Relaxed structures from a DFT study of these cases:
- a Si vacancy with added H near the interface of HfO2/SiO2 on Si(001)
- a Si vacancy near the interface of HfO2/SiO2 on Si(001)

They can include metastable forms and reference structures, such as a clean host or a free molecule. Learned potentials proposed many of the starting structures, and made any amorphous part.

A periodic cell (H5Hf33O130Si121, charge -1), relaxed in r2SCAN:
289
Lattice="10.8885 0 0 0 10.8885 0 1.0762 -0.3654 37.9438" pbc="T T T"
O 2.863 2.732 0.107
O 8.326 8.117 0.161
Si 9.469 9.274 0.246
Si 4.042 3.857 0.271
Si 1.602 1.739 0.406
Si 2.012 7.055 0.364
Si 4.109 9.393 0.404
Si 7.209 6.979 0.482
Si 7.517 1.806 0.555
Si 9.189 3.587 0.589
Si 0.25 8.155 1.527
Si 2.835 0.057 1.603
Si 5.68 2.786 1.64
Si 8.49 0.027 1.695
Si 3.04 5.467 1.701
Si 5.642 8.203 1.728
Si 0.111 2.774 1.838
Si 8.317 5.394 1.784
Si 4.278 1.385 2.969
Si 9.793 6.805 2.988
Si 1.536 9.537 2.988
Si 7.042 9.584 3.032
Si 6.934 4.111 3.146
Si 1.573 4.166 3.056
Si 4.353 6.807 3.112
Si 9.789 1.303 3.176
Si 5.638 0.033 4.378
Si 2.932 2.745 4.371
Si 8.359 2.715 4.43
Si 0.231 5.5 4.428
Si 2.92 8.188 4.372
Si 8.412 8.183 4.358
Si 0.257 -0.044 4.479
Si 5.655 5.475 4.524
Si 1.598 1.378 5.78
Si 6.993 1.372 5.777
Si 4.259 4.089 5.795
Si 9.751 4.104 5.761
Si 1.579 6.853 5.783
Si 7.068 6.854 5.789
Si 4.288 9.539 5.75
Si 9.743 9.509 5.795
Si 2.937 0.005 7.134
Si 8.372 0.009 7.123
Si 0.213 2.738 7.14
Si 5.646 2.739 7.131
Si 2.92 5.476 7.14
Si 8.423 5.482 7.137
Si 5.668 8.195 7.137
Si 0.214 8.169 7.168
Si 4.298 1.36 8.476
Si 9.71 1.38 8.504
Si 1.572 4.12 8.502
Si 7.031 4.122 8.45
Si 4.306 6.809 8.504
Si 1.569 9.533 8.518
Si 7.033 9.556 8.505
Si 9.759 6.825 8.554
Si 5.691 0.058 9.85
Si 2.998 2.778 9.823
Si 11.064 0.004 9.861
Si 8.313 2.752 9.86
Si 5.685 5.435 9.858
Si 11.112 5.445 9.906
Si 2.965 8.18 9.876
Si 8.367 8.198 9.896
Si 1.601 1.396 11.096
Si 4.577 3.872 11.223
Si 9.675 4.108 11.219
Si 1.646 6.777 11.247
Si 7.018 6.807 11.244
Si 4.38 9.545 11.199
Si 6.758 1.623 11.251
Si 9.646 9.616 11.292
Si 3.02 0.098 12.429
Si 11.062 2.66 12.438
Si 3.132 5.358 12.578
Si 8.326 5.447 12.643
Si 5.686 8.174 12.639
Si 11.11 8.2 12.607
Si 8.162 0.152 12.702
H 5.379 2.104 13.69
Si 1.567 4.032 13.7
Si 1.687 9.623 13.753
Si 9.734 1.382 13.943
Si 9.741 6.831 13.947
Si 6.961 4.057 13.959
Si 4.301 6.835 14.046
Si 4.249 1.201 14.106
Si 6.979 9.522 14.159
Si 2.579 2.494 15.108
Si 10.996 5.218 15.074
Si 0.515 0.191 15.158
Si 8.726 3.112 15.179
Si 3.247 8.664 15.218
Si 5.979 5.735 15.298
Si 5.044 10.262 15.348
Si 8.254 7.895 15.468
O 1.461 1.43 15.666
O 9.949 4.105 15.732
O 7.028 6.888 15.826
H 0.92 5.851 16.142
O 3.021 3.349 16.424
O 8.163 2.309 16.508
O 11.176 10.216 16.549
O 5.208 5.342 16.702
O 2.432 8.56 16.684
H 5.325 10.606 16.774
O 8.925 8.159 16.968
Si 1.271 9.346 17.518
Si 7.872 2.733 18.026
Si 2.583 3.425 17.97
O 10.021 5.953 17.995
O 6.45 3.503 18.08
O 1.064 4.016 18.116
Si 5.322 4.657 18.135
Si 9.777 7.543 18.203
O 11.21 8.287 18.297
O 2.682 1.947 18.604
O 9.22 3.505 18.553
O 3.815 4.267 18.641
Si 10.492 4.537 18.645
O 1.998 10.282 18.634
O 7.559 1.439 18.925
O 5.931 5.624 19.301
Si 2.066 0.765 19.49
O 8.987 7.755 19.648
O 11.437 1.246 19.859
O 6.673 10.068 19.981
Si 7.547 0.539 20.243
O 10.716 4.803 20.225
O 9.125 0.221 20.519
Si 6.377 5.198 20.797
O 2.913 0.576 20.857
Si 10.404 1.024 21.052
O 7.821 4.545 21.093
Si 9.187 7.997 21.237
Hf 5.998 8.791 21.292
O 5.277 4.16 21.43
O 6.37 6.66 21.529
O 7.048 1.236 21.611
O 10.349 8.959 21.626
O 3.244 5.762 21.666
Hf 9.713 4.471 21.811
O 10.05 2.419 21.888
O 4.149 8.233 21.903
O 9.319 6.586 22.096
O 7.842 8.569 22.066
O 2.837 3.148 22.155
Si 3.881 4.366 22.18
O 1.547 7.704 22.154
O 11.094 0.294 22.331
Si 3.009 7.187 22.374
O 5.404 10.269 22.561
Hf 3.129 1.036 22.758
O 11.283 4.816 23.147
Hf 0.697 9.242 23.13
Hf 7.573 6.63 23.332
O 2.594 9.961 23.289
Hf 6.573 0.857 23.499
O 4.887 1.949 23.561
O 1.597 1.824 23.745
O 3.838 4.593 23.844
O 6.462 4.999 23.825
Hf 10.439 1.55 23.942
O 8.409 1.984 23.987
O 8.853 4.868 23.959
O 3.339 7.201 24.05
O 5.874 7.608 24.058
Hf 4.445 9.193 24.115
Hf 1.842 3.836 24.169
Hf 10.423 6.04 24.724
O 11.458 7.836 24.665
O 10.631 10.614 24.727
O 8.723 7.457 24.787
O 6.222 10.154 24.874
Hf 7.502 3.605 25.008
Hf 5.032 5.918 24.984
O 3.716 0.336 25.064
O 10.993 3.073 25.256
O 6.574 1.676 25.522
O 1.372 5.485 25.465
Hf 4.533 2.197 25.697
O 2.713 3.019 25.9
O 5.583 4.009 25.939
Hf 2.154 7.321 26.006
O 3.712 8.774 26.024
O 6.694 6.275 26.326
O 3.753 6.022 26.508
O 8.603 9.774 26.515
O 9.785 6 26.604
Hf 6.822 -0.235 26.735
O 1.455 0.779 26.847
Hf 8.294 7.588 26.776
Hf 10.522 10.426 26.781
O 7.991 3.759 26.903
O 1.279 9.126 26.865
Hf 3.022 10.478 26.898
O 9.922 1.455 27.032
Hf 0.937 2.719 27.151
O 4.688 0.907 27.346
O 6.486 8.833 27.547
Hf 6.505 4.919 27.89
O 9.97 7.949 28.014
O 1.942 6.91 28.068
O 7.26 1.141 28.176
O 10.386 3.917 28.196
O 2.233 3.799 28.316
Hf 8.873 2.499 28.371
O 4.897 3.687 28.47
Hf 3.379 5.476 28.493
O 8.021 6.174 28.547
Hf 9.953 5.859 28.743
O 5.22 6.403 28.844
O 2.772 9.724 28.864
O 10.616 10.338 28.867
Hf 0.831 8.516 28.97
Hf 5.591 1.884 29.195
O 0.92 1.872 29.343
O 7.295 3.471 29.399
Hf 5.758 8.343 29.378
O 5.405 10.5 29.66
O 3.72 1.514 29.889
O 11.066 6.94 30.106
Hf 2.351 2.978 30.195
O 9.273 1.882 30.266
O 2.896 5.12 30.378
O 7.374 8.215 30.357
Hf 3.599 10.372 30.518
Hf 10.894 0.494 30.577
O 9.534 4.668 30.732
O 4.402 8.482 30.883
O 0.917 9.366 30.878
O 5.845 2.504 31.231
Hf 7.923 3.248 31.388
O 1.937 0.86 31.598
O 1.049 3.69 31.65
Si 7.706 8.408 31.927
Si 10.571 4.507 31.953
O 3.498 3.385 32.062
O 7.066 4.931 32.065
Hf 11.16 7.872 32.133
O 2.39 7.216 32.249
O 9.167 7.845 32.184
O 9.876 0.096 32.269
O 7.459 9.954 32.305
Si 4.826 2.601 32.506
Hf 2.508 5.188 32.457
O 7.802 1.708 32.616
O 11.23 5.818 32.614
O 6.498 7.592 32.744
O 3.2 9.84 32.693
Si 8.404 0.249 32.916
O 4.251 1.116 32.87
O 4.72 5.948 32.936
Si 2.736 0.478 32.988
Hf 4.05 7.956 32.951
O 9.75 3.597 33.055
Si 6.37 5.94 33.085
O 5.437 3.315 33.837
O 11.185 8.726 33.917
O 1.914 0.781 34.307
O 2.434 5.207 34.416
O 8.256 0.07 34.538
O 7.18 5.839 34.496
Si 9.973 3.443 34.72
O 3.407 7.624 34.804
O 11.5 2.886 35.052
O 8.774 2.516 35.238
O 9.249 7.471 35.221
O 3.478 2.543 35.307
O 9.631 4.92 35.266
Si 1.948 1.96 35.436
Si 5.106 2.799 35.368
Si 2.435 6.461 35.437
Si 10.745 8.146 35.352
O 6.189 1.567 35.506
Si 8.477 6.066 35.466
Si 7.803 1.246 35.552
O 11.813 6.985 35.71
O 5.438 3.809 36.602
O 10.803 9.231 36.586
O 1.859 1.272 36.897
O 2.863 5.897 36.897
O 8.154 0.79 37.048
O 7.859 6 36.963
H 5.831 9.6 37.134
H 10.743 3.64 37.198
O 4.106 7.891 37.86

A periodic cell (H5Hf33O130Si121, net moment 1 μB), relaxed in r2SCAN:
289
Lattice="10.8885 0 0 0 10.8885 0 1.0762 -0.3654 37.9438" pbc="T T T"
O 2.87 2.739 0.122
O 8.331 8.124 0.177
Si 9.475 9.28 0.24
Si 4.049 3.865 0.264
Si 1.607 1.744 0.401
Si 2.019 7.059 0.355
Si 4.118 9.398 0.396
Si 7.526 1.812 0.546
Si 7.215 6.982 0.477
Si 9.2 3.593 0.583
Si 0.258 8.161 1.52
Si 2.843 0.063 1.595
Si 5.691 2.795 1.632
Si 8.5 0.035 1.69
Si 3.048 5.475 1.697
Si 5.649 8.209 1.723
Si 0.118 2.78 1.836
Si 8.326 5.398 1.778
Si 4.29 1.392 2.956
Si 1.582 4.172 3.05
Si 9.803 6.809 2.978
Si 1.545 9.542 2.979
Si 7.051 9.59 3.024
Si 6.944 4.117 3.14
Si 4.36 6.814 3.107
Si 9.798 1.308 3.172
Si 8.422 8.187 4.348
Si 5.648 0.042 4.367
Si 8.368 2.721 4.423
Si 2.945 2.751 4.359
Si 0.238 5.506 4.42
Si 2.928 8.197 4.365
Si 0.27 -0.039 4.472
Si 5.664 5.483 4.517
Si 4.298 9.552 5.738
Si 1.617 1.383 5.767
Si 7.003 1.377 5.768
Si 4.27 4.095 5.784
Si 9.76 4.109 5.753
Si 1.587 6.858 5.772
Si 7.079 6.86 5.782
Si 9.754 9.512 5.784
Si 2.953 0.015 7.131
Si 8.385 0.014 7.11
Si 0.233 2.743 7.122
Si 5.655 2.743 7.122
Si 2.931 5.483 7.127
Si 8.427 5.481 7.131
Si 5.679 8.212 7.122
Si 0.223 8.173 7.159
Si 7.036 4.12 8.448
Si 4.314 1.372 8.478
Si 9.739 1.377 8.48
Si 1.587 4.124 8.487
Si 4.313 6.829 8.478
Si 9.765 6.826 8.539
Si 1.581 9.539 8.505
Si 7.045 9.567 8.496
Si 8.345 2.743 9.834
Si 2.999 2.78 9.824
Si 5.684 5.455 9.832
Si 11.08 0.003 9.853
Si 5.696 0.06 9.854
Si 11.124 5.45 9.887
Si 2.974 8.188 9.864
Si 8.377 8.201 9.882
Si 1.614 1.39 11.1
Si 6.878 1.548 11.238
Si 4.509 3.972 11.204
Si 9.705 4.089 11.192
Si 1.638 6.794 11.227
Si 7.007 6.824 11.221
Si 4.384 9.548 11.2
Si 9.672 9.597 11.278
Si 3.029 0.093 12.44
Si 11.076 2.653 12.437
Si 3.089 5.392 12.573
Si 8.362 5.469 12.572
Si 5.688 8.177 12.639
Si 11.119 8.191 12.601
Si 8.202 0.093 12.701
H 5.382 2.031 13.653
Si 1.572 4.024 13.704
Si 1.695 9.612 13.761
Si 9.772 1.328 13.922
Si 9.749 6.815 13.953
Si 4.258 6.869 14.027
Si 4.255 1.185 14.141
Si 7.097 4.183 14.077
Si 6.982 9.503 14.168
Si 2.59 2.498 15.124
Si 10.996 5.192 15.078
Si 0.537 0.171 15.172
Si 8.786 2.989 15.215
Si 3.242 8.676 15.246
Si 5.868 5.788 15.33
Si 5.059 10.252 15.378
Si 8.249 7.874 15.47
O 1.476 1.42 15.657
O 9.94 4.068 15.71
O 7.025 6.846 15.798
H 0.898 5.83 16.155
O 3.014 3.356 16.435
O 8.207 2.21 16.532
O 11.181 10.208 16.558
O 5.117 5.411 16.727
O 2.429 8.557 16.7
H 5.353 10.591 16.8
O 8.914 8.127 16.96
Si 1.264 9.337 17.545
O 6.466 3.548 17.898
Si 7.859 2.73 18.024
Si 2.575 3.404 17.99
O 10.016 5.932 17.983
O 1.057 4.002 18.12
Si 5.311 4.654 18.132
Si 9.764 7.519 18.212
O 11.196 8.266 18.287
O 9.21 3.496 18.533
O 2.672 1.916 18.591
O 3.823 4.228 18.654
Si 10.485 4.524 18.663
O 1.983 10.268 18.659
O 7.448 1.507 18.972
O 5.951 5.58 19.298
Si 2.062 0.756 19.517
O 8.968 7.739 19.639
O 11.44 1.254 19.875
O 6.651 10.079 19.985
O 10.703 4.796 20.232
Si 7.52 0.552 20.259
O 9.113 0.255 20.452
Si 6.378 5.194 20.815
O 2.917 0.573 20.872
Si 10.382 1.031 21.052
O 7.818 4.533 21.093
Si 9.179 7.996 21.232
Hf 5.986 8.806 21.314
O 5.272 4.16 21.437
O 6.372 6.667 21.517
O 7.059 1.222 21.646
O 10.354 8.956 21.585
O 3.24 5.76 21.664
Hf 9.705 4.47 21.836
O 10.032 2.423 21.887
O 4.136 8.234 21.882
O 9.307 6.589 22.09
O 7.842 8.581 22.063
O 2.84 3.144 22.163
Si 3.876 4.367 22.191
O 1.538 7.7 22.15
O 11.039 0.284 22.335
Si 3.001 7.188 22.37
O 5.378 10.283 22.576
Hf 3.137 1.035 22.784
O 11.281 4.818 23.149
Hf 0.681 9.236 23.123
Hf 7.57 6.644 23.34
O 2.573 9.958 23.289
Hf 6.567 0.855 23.534
O 4.89 1.961 23.581
O 1.583 1.816 23.734
O 3.828 4.602 23.849
O 6.459 5.012 23.82
Hf 10.427 1.543 23.954
O 8.401 1.989 23.999
O 8.849 4.871 23.955
O 3.334 7.21 24.046
O 5.866 7.621 24.044
Hf 4.427 9.198 24.127
Hf 1.835 3.831 24.174
Hf 10.419 6.038 24.735
O 11.452 7.833 24.66
O 10.623 10.607 24.732
O 8.72 7.46 24.791
O 6.21 10.151 24.89
Hf 7.493 3.611 25.011
Hf 5.027 5.926 24.984
O 3.707 0.338 25.055
O 10.989 3.074 25.257
O 6.572 1.676 25.542
O 1.369 5.483 25.468
Hf 4.531 2.203 25.716
O 2.707 3.014 25.899
O 5.576 4.014 25.93
Hf 2.146 7.32 26.009
O 3.705 8.775 26.03
O 6.69 6.275 26.322
O 3.748 6.026 26.507
O 8.593 9.775 26.522
O 9.78 5.999 26.609
Hf 6.809 -0.24 26.754
O 1.445 0.779 26.847
Hf 8.287 7.591 26.784
Hf 10.512 10.425 26.787
O 7.986 3.761 26.904
O 1.27 9.124 26.866
Hf 3.01 10.478 26.901
O 9.915 1.456 27.032
Hf 0.929 2.718 27.156
O 4.681 0.895 27.349
O 6.484 8.82 27.554
Hf 6.5 4.92 27.89
O 9.963 7.949 28.018
O 1.935 6.907 28.068
O 7.256 1.137 28.188
O 10.38 3.917 28.2
O 2.231 3.796 28.317
Hf 8.866 2.499 28.374
O 4.895 3.674 28.455
Hf 3.37 5.476 28.491
O 8.013 6.176 28.548
Hf 9.946 5.858 28.748
O 5.215 6.394 28.845
O 2.763 9.723 28.862
O 10.61 10.338 28.871
Hf 0.825 8.516 28.973
Hf 5.588 1.883 29.2
O 0.916 1.871 29.345
O 7.29 3.474 29.401
Hf 5.756 8.334 29.385
O 5.399 10.49 29.656
O 3.718 1.511 29.894
O 11.06 6.941 30.11
Hf 2.348 2.975 30.198
O 9.269 1.885 30.269
O 2.895 5.118 30.378
O 7.372 8.211 30.364
Hf 3.594 10.367 30.516
Hf 10.89 0.494 30.581
O 9.53 4.67 30.736
O 4.394 8.476 30.885
O 0.916 9.366 30.88
O 5.843 2.504 31.233
Hf 7.92 3.249 31.39
O 1.935 0.862 31.602
O 1.047 3.692 31.651
Si 7.703 8.409 31.933
Si 10.569 4.509 31.953
O 3.495 3.385 32.066
O 7.065 4.933 32.07
Hf 11.157 7.871 32.131
O 9.165 7.848 32.195
O 9.873 0.096 32.272
O 2.388 7.216 32.252
O 7.453 9.957 32.308
Si 4.824 2.601 32.507
Hf 2.506 5.189 32.456
O 7.801 1.712 32.624
O 11.228 5.819 32.618
O 3.2 9.841 32.694
O 6.494 7.594 32.751
Si 8.4 0.251 32.916
O 4.251 1.119 32.88
O 4.717 5.948 32.941
Si 2.737 0.479 32.989
Hf 4.048 7.957 32.951
O 9.751 3.598 33.058
Si 6.367 5.942 33.087
O 5.437 3.317 33.838
O 11.192 8.725 33.92
O 1.917 0.782 34.311
O 2.428 5.205 34.418
O 8.255 0.071 34.54
O 7.18 5.841 34.5
Si 9.974 3.445 34.719
O 3.406 7.625 34.809
O 11.499 2.888 35.06
O 8.777 2.52 35.248
O 9.251 7.474 35.231
O 3.479 2.547 35.319
O 9.632 4.92 35.272
Si 1.949 1.963 35.434
Si 5.107 2.802 35.365
Si 2.434 6.461 35.434
Si 10.749 8.145 35.351
O 6.19 1.573 35.516
Si 8.479 6.067 35.462
Si 7.804 1.249 35.55
O 11.815 6.988 35.725
O 5.44 3.816 36.602
O 10.804 9.235 36.586
O 1.862 1.278 36.901
O 2.868 5.897 36.897
O 8.155 0.791 37.05
O 7.863 6.003 36.965
H 5.843 9.605 37.129
H 10.764 3.656 37.2
O 4.113 7.896 37.862

A periodic cell (H5Hf33O130Si121, charge +1), relaxed in r2SCAN:
289
Lattice="10.8885 0 0 0 10.8885 0 1.0762 -0.3654 37.9438" pbc="T T T"
O 2.904 2.758 0.162
O 8.363 8.143 0.211
Si 9.509 9.297 0.243
Si 4.084 3.885 0.27
Si 1.637 1.763 0.411
Si 2.054 7.078 0.355
Si 4.155 9.419 0.409
Si 7.245 6.998 0.483
Si 7.562 1.829 0.551
Si 9.236 3.612 0.592
Si 0.295 8.183 1.532
Si 2.88 0.084 1.611
Si 5.734 2.819 1.65
Si 8.541 0.055 1.704
Si 3.083 5.498 1.71
Si 5.684 8.228 1.739
Si 8.362 5.417 1.79
Si 0.152 2.801 1.852
Si 4.328 1.413 2.969
Si 9.84 6.828 2.988
Si 1.584 9.562 2.997
Si 7.088 9.61 3.037
Si 1.617 4.194 3.063
Si 4.394 6.838 3.125
Si 9.837 1.329 3.191
Si 6.992 4.14 3.163
Si 5.689 0.067 4.383
Si 2.987 2.775 4.373
Si 0.274 5.529 4.439
Si 2.968 8.225 4.394
Si 8.459 8.204 4.363
Si 0.315 -0.013 4.495
Si 8.421 2.747 4.453
Si 5.701 5.506 4.535
Si 1.671 1.407 5.793
Si 7.039 1.409 5.782
Si 4.309 4.115 5.802
Si 9.819 4.13 5.796
Si 1.624 6.876 5.791
Si 7.118 6.877 5.805
Si 9.792 9.532 5.791
Si 4.341 9.588 5.768
Si 8.425 0.049 7.113
Si 5.69 2.765 7.149
Si 2.974 5.5 7.148
Si 5.718 8.238 7.147
Si 3.008 0.059 7.181
Si 0.321 2.776 7.173
Si 8.454 5.487 7.165
Si 0.259 8.197 7.171
Si 9.804 1.388 8.473
Si 7.049 4.126 8.498
Si 9.806 6.838 8.541
Si 4.343 6.852 8.494
Si 1.623 9.562 8.512
Si 7.099 9.603 8.502
Si 4.373 1.425 8.554
Si 1.699 4.141 8.572
Si 8.415 2.753 9.845
Si 11.137 0.035 9.861
Si 5.725 0.061 9.909
Si 5.72 5.512 9.873
Si 11.167 5.469 9.892
Si 2.999 8.206 9.874
Si 8.433 8.242 9.867
Si 3.134 2.828 9.992
Si 1.649 1.416 11.137
Si 7.179 1.327 11.237
Si 9.746 4.116 11.19
Si 1.634 6.841 11.23
Si 7.041 6.909 11.196
Si 4.389 9.551 11.234
Si 9.754 9.587 11.264
Si 4.571 4.213 11.451
Si 3.006 0.071 12.471
Si 11.064 2.649 12.454
Si 8.341 5.493 12.5
Si 11.135 8.195 12.604
Si 2.979 5.508 12.673
Si 5.673 8.171 12.664
Si 8.315 -0.061 12.781
H 5.361 1.95 13.547
Si 6.785 4.087 13.597
Si 1.516 4.021 13.75
Si 1.67 9.611 13.798
Si 9.718 6.833 13.891
Si 9.764 1.319 13.95
Si 4.242 1.172 14.143
Si 4.215 6.922 14.094
Si 6.947 9.439 14.229
Si 8.499 2.966 15.017
Si 10.82 5.148 15.027
Si 2.588 2.499 15.136
Si 0.519 0.18 15.214
Si 5.82 5.661 15.231
Si 3.224 8.719 15.315
Si 5.054 10.283 15.428
O 9.571 4.135 15.463
Si 8.208 7.768 15.457
O 1.502 1.398 15.673
O 7.103 6.579 15.65
H 0.635 5.706 16.197
O 7.861 2.339 16.375
O 3.005 3.351 16.44
O 11.134 10.207 16.577
O 5.192 5.205 16.655
O 2.389 8.563 16.738
H 5.37 10.662 16.833
O 8.824 8.035 16.954
Si 1.204 9.328 17.58
Si 7.762 2.672 17.97
Si 2.52 3.402 17.988
O 9.943 5.884 17.998
O 6.339 3.418 18.144
O 0.983 3.962 18.05
Si 5.258 4.613 18.159
Si 9.697 7.469 18.222
O 11.127 8.23 18.258
O 9.158 3.422 18.371
O 2.633 1.917 18.589
O 3.732 4.283 18.64
Si 10.411 4.454 18.632
O 1.915 10.265 18.681
O 7.537 1.338 18.824
O 5.896 5.615 19.262
Si 2.018 0.763 19.531
O 8.92 7.725 19.64
O 11.398 1.267 19.878
O 6.638 10.028 19.953
Si 7.509 0.503 20.208
O 10.635 4.671 20.199
O 9.093 0.214 20.478
Si 6.358 5.195 20.776
O 2.887 0.569 20.867
O 7.797 4.52 21.028
Si 10.352 1.014 21.065
Si 9.155 7.984 21.235
Hf 5.97 8.783 21.309
O 5.251 4.163 21.399
O 6.367 6.656 21.498
O 7.007 1.225 21.559
O 10.344 8.932 21.571
O 3.218 5.75 21.654
Hf 9.661 4.443 21.842
O 9.996 2.401 21.898
O 4.119 8.22 21.864
O 2.827 3.135 22.149
O 9.282 6.566 22.07
O 1.522 7.687 22.143
O 7.828 8.573 22.07
Si 3.863 4.359 22.177
O 11.026 0.269 22.335
Si 2.987 7.177 22.364
O 5.364 10.275 22.552
Hf 3.116 1.028 22.782
O 11.259 4.805 23.129
Hf 0.668 9.223 23.117
Hf 7.552 6.637 23.339
O 2.56 9.945 23.278
Hf 6.553 0.859 23.48
O 4.875 1.955 23.555
O 1.563 1.812 23.724
O 3.819 4.591 23.835
O 6.442 5.002 23.807
O 8.831 4.857 23.942
Hf 10.411 1.533 23.963
O 8.379 1.976 23.971
O 3.324 7.202 24.036
O 5.852 7.615 24.03
Hf 4.416 9.197 24.117
Hf 1.819 3.828 24.16
Hf 10.407 6.026 24.726
O 11.438 7.823 24.654
O 10.618 10.597 24.731
O 8.713 7.449 24.78
O 6.202 10.16 24.858
O 3.691 0.336 25.038
Hf 7.472 3.599 25.006
Hf 5.012 5.917 24.976
O 10.976 3.073 25.251
O 1.36 5.478 25.45
O 6.555 1.675 25.511
Hf 4.518 2.197 25.699
O 2.693 3.011 25.886
O 5.561 4.009 25.925
Hf 2.135 7.316 26.001
O 3.696 8.773 26.016
O 6.682 6.271 26.311
O 3.737 6.023 26.5
O 8.586 9.769 26.505
O 9.774 5.994 26.602
Hf 6.805 -0.239 26.725
O 1.438 0.777 26.846
Hf 8.282 7.588 26.776
Hf 10.504 10.417 26.786
O 7.974 3.755 26.894
O 1.265 9.121 26.859
Hf 3.003 10.475 26.893
O 9.907 1.452 27.02
Hf 0.926 2.718 27.151
O 4.669 0.899 27.334
O 6.477 8.827 27.541
Hf 6.495 4.922 27.888
O 9.961 7.95 28.006
O 1.922 6.9 28.06
O 7.244 1.139 28.164
O 10.372 3.914 28.195
O 2.229 3.796 28.314
Hf 8.859 2.494 28.365
O 4.892 3.681 28.463
Hf 3.368 5.478 28.489
O 8.011 6.177 28.542
Hf 9.945 5.859 28.741
O 5.212 6.402 28.837
O 2.764 9.718 28.852
O 10.608 10.336 28.871
Hf 0.825 8.516 28.966
Hf 5.584 1.88 29.194
O 0.917 1.874 29.348
O 7.291 3.474 29.396
Hf 5.761 8.344 29.379
O 5.392 10.494 29.65
O 3.717 1.511 29.894
O 11.053 6.948 30.108
Hf 2.351 2.979 30.196
O 9.262 1.877 30.262
O 2.89 5.125 30.377
O 7.377 8.229 30.362
Hf 3.585 10.366 30.51
Hf 10.892 0.497 30.578
O 9.538 4.663 30.743
O 4.4 8.48 30.884
O 0.933 9.37 30.875
O 5.854 2.497 31.233
Hf 7.924 3.249 31.383
O 1.94 0.867 31.61
O 1.06 3.694 31.66
Si 7.712 8.423 31.931
Si 10.58 4.511 31.959
O 3.513 3.396 32.064
O 7.079 4.932 32.081
Hf 11.167 7.876 32.125
O 9.175 7.864 32.197
O 9.885 0.102 32.278
O 2.4 7.22 32.256
O 7.462 9.968 32.319
Si 4.836 2.606 32.507
Hf 2.518 5.194 32.456
O 7.818 1.726 32.64
O 11.239 5.826 32.617
O 6.507 7.601 32.75
O 3.211 9.848 32.697
Si 8.413 0.261 32.923
O 4.258 1.131 32.897
O 4.732 5.954 32.949
Hf 4.063 7.964 32.945
Si 2.747 0.485 32.993
O 9.774 3.604 33.076
Si 6.383 5.95 33.091
O 5.452 3.321 33.842
O 11.213 8.724 33.923
O 1.938 0.792 34.325
O 2.44 5.215 34.425
O 7.199 5.855 34.508
O 8.276 0.082 34.552
Si 9.998 3.456 34.729
O 3.426 7.639 34.814
O 11.522 2.899 35.086
O 8.807 2.529 35.275
O 3.504 2.558 35.347
O 9.652 4.929 35.291
O 9.274 7.486 35.252
Si 1.972 1.974 35.443
Si 5.131 2.812 35.368
Si 2.456 6.474 35.434
Si 10.774 8.153 35.354
O 6.216 1.588 35.537
Si 8.5 6.077 35.466
Si 7.829 1.26 35.559
O 11.84 7.002 35.751
O 5.465 3.826 36.612
O 10.829 9.248 36.595
O 1.891 1.293 36.92
O 2.9 5.916 36.905
O 7.888 6.02 36.978
O 8.178 0.802 37.067
H 5.885 9.63 37.148
H 10.812 3.687 37.219
O 4.15 7.918 37.882
